At the r2SCAN level, CaSc3Se4 in #65 shows an average net Bader charge per Ca atom of 1.40 e, an average net Bader charge per Sc atom of 1.60 e and an average net Bader charge per Se atom of -1.55 e.
According to r2SCAN, Sc2Ta4In3C3 in C2/c has an average net Bader charge per Sc atom of 1.56 e, an average net Bader charge per Ta atom of 1.31 e, an average net Bader charge per In atom of -0.72 e and an average net Bader charge per C atom of -2.07 e.
At the r2SCAN level, Pt3AgZn4 in Pmmm shows an average net Bader charge per Pt atom of -0.76 e, an average net Bader charge per Ag atom of -0.14 e and an average net Bader charge per Zn atom of 0.60 e.
According to r2SCAN+rVV10, TlInI2 in Amm2 has an average net Bader charge per Tl atom of 0.57 e, an average net Bader charge per In atom of 0.61 e and an average net Bader charge per I atom of -0.59 e.
According to r2SCAN, YSc2Ni4Si4 in Immm has an average net Bader charge per Y atom of 1.66 e, an average net Bader charge per Sc atom of 1.57 e, an average net Bader charge per Ni atom of -0.56 e and an average net Bader charge per Si atom of -0.64 e.
At the r2SCAN level, NiY2Zn3 in #25 shows an average net Bader charge per Y atom of 1.65 e, an average net Bader charge per Ni atom of -1.08 e and an average net Bader charge per Zn atom of -0.74 e.
According to r2SCAN, V3MoCr2 in P4/mmm has an average net Bader charge per V atom of 0.51 e, an average net Bader charge per Mo atom of -0.73 e and an average net Bader charge per Cr atom of -0.40 e.
According to r2SCAN, InNZr3 in #63 has an average net Bader charge per Zr atom of 1.20 e, an average net Bader charge per In atom of -1.60 e and an average net Bader charge per N atom of -1.99 e.
According to r2SCAN, CsCdPdF5 in Imma has an average net Bader charge per Cs atom of 0.94 e, an average net Bader charge per Cd atom of 1.51 e, an average net Bader charge per Pd atom of 1.09 e and an average net Bader charge per F atom of -0.71 e.
At the r2SCAN level, Na4CaU3N8 in R-3m shows an average net Bader charge per Na atom of 0.84 e, an average net Bader charge per Ca atom of 1.47 e, an average net Bader charge per U atom of 2.46 e and an average net Bader charge per N atom of -1.53 e.
At the r2SCAN level, GdNaO4Ti in #57 shows an average net Bader charge per Na atom of 0.89 e, an average net Bader charge per Gd atom of 2.14 e, an average net Bader charge per Ti atom of 2.27 e and an average net Bader charge per O atom of -1.33 e.
At the r2SCAN level, Sr2Pt3Sn in R-3m shows an average net Bader charge per Sr atom of 1.35 e, an average net Bader charge per Pt atom of -1.00 e and an average net Bader charge per Sn atom of 0.28 e.
According to r2SCAN, IrNiPt2 in #65 has an average net Bader charge per Ni atom of 0.52 e, an average net Bader charge per Ir atom of -0.01 e and an average net Bader charge per Pt atom of -0.25 e.
At the r2SCAN+U level, CuCd2F6 in P42/mnm shows an average net Bader charge per Cu atom of 1.48 e, an average net Bader charge per Cd atom of 1.52 e and an average net Bader charge per F atom of -0.75 e.
According to r2SCAN, CSn2Ti4 in #139 has an average net Bader charge per Ti atom of 1.28 e, an average net Bader charge per Sn atom of -1.45 e and an average net Bader charge per C atom of -2.20 e.
At the r2SCAN+rVV10 level, FeRb3S3 in #14 shows an average net Bader charge per Rb atom of 0.80 e, an average net Bader charge per Fe atom of 1.17 e and an average net Bader charge per S atom of -1.19 e.
According to r2SCAN, IrLa2Ni4Sn3 in #115 has an average net Bader charge per La atom of 1.56 e, an average net Bader charge per Ni atom of -0.45 e, an average net Bader charge per Ir atom of -1.00 e and an average net Bader charge per Sn atom of -0.11 e.
According to r2SCAN+U+rVV10, CsSrVI6 in C2 has an average net Bader charge per Cs atom of 0.84 e, an average net Bader charge per Sr atom of 1.54 e, an average net Bader charge per V atom of 1.48 e and an average net Bader charge per I atom of -0.64 e.
According to r2SCAN, CaLaAuSn in F-43m has an average net Bader charge per Ca atom of 1.38 e, an average net Bader charge per La atom of 1.46 e, an average net Bader charge per Au atom of -1.31 e and an average net Bader charge per Sn atom of -1.54 e.
At the r2SCAN level, H7Na3Ru in #136 shows an average net Bader charge per Na atom of 0.85 e, an average net Bader charge per Ru atom of 0.33 e and an average net Bader charge per H atom of -0.41 e.
According to r2SCAN+rVV10, Rb2KBi2 in C2/c has an average net Bader charge per Rb atom of 0.70 e, an average net Bader charge per K atom of 0.74 e and an average net Bader charge per Bi atom of -1.07 e.
At the r2SCAN level, Bi2Ti8Zn in #12 shows an average net Bader charge per Ti atom of 0.52 e, an average net Bader charge per Zn atom of -1.35 e and an average net Bader charge per Bi atom of -1.42 e.
At the r2SCAN level, YCmV2O8 in I-4m2 shows an average net Bader charge per Y atom of 2.32 e, an average Bader charge of Cm of 2.23 e, an average net Bader charge per V atom of 2.26 e and an average net Bader charge per O atom of -1.13 e.
At the r2SCAN level, LaZn6Ga2 in P4/mmm shows an average net Bader charge per La atom of 1.42 e, an average net Bader charge per Zn atom of -0.06 e and an average net Bader charge per Ga atom of -0.52 e.
According to r2SCAN, P3PdSi2 in #44 has an average net Bader charge per Pd atom of -0.13 e, an average net Bader charge per Si atom of 2.06 e and an average net Bader charge per P atom of -1.33 e.
At the r2SCAN level, MnSb2Ti4 in #140 shows an average net Bader charge per Ti atom of 1.11 e, an average net Bader charge per Mn atom of -1.65 e and an average net Bader charge per Sb atom of -1.39 e.
At the r2SCAN level, Ir2Mo4Rh3 in #12 shows an average net Bader charge per Mo atom of 0.80 e, an average net Bader charge per Rh atom of -0.48 e and an average net Bader charge per Ir atom of -0.87 e.
At the r2SCAN level, PbYCuS3 in Pnma shows an average net Bader charge per Pb atom of 1.17 e, an average net Bader charge per Y atom of 2.00 e, an average net Bader charge per Cu atom of 0.41 e and an average net Bader charge per S atom of -1.19 e.
According to r2SCAN, CuGa3Hf4 in #25 has an average net Bader charge per Hf atom of 1.39 e, an average net Bader charge per Cu atom of -1.44 e and an average net Bader charge per Ga atom of -1.37 e.
At the r2SCAN+U+rVV10 level, KSrCoBr5 in C2/c shows an average net Bader charge per K atom of 0.87 e, an average net Bader charge per Sr atom of 1.59 e, an average net Bader charge per Co atom of 1.11 e and an average net Bader charge per Br atom of -0.71 e.
According to r2SCAN, ScPdPtAu in I-4m2 has an average net Bader charge per Sc atom of 1.70 e, an average net Bader charge per Pd atom of -0.37 e, an average net Bader charge per Pt atom of -0.82 e and an average net Bader charge per Au atom of -0.52 e.
At the r2SCAN level, BBaF10Ta in #13 shows an average net Bader charge per Ba atom of 1.81 e, an average net Bader charge per Ta atom of 3.30 e, an average net Bader charge per B atom of 2.52 e and an average net Bader charge per F atom of -0.76 e.